rVV10 run on CuFeO (#129) (remark: not the ground state; without LO-TO splitting) finished: top zone-centre optical mode = 416 1/cm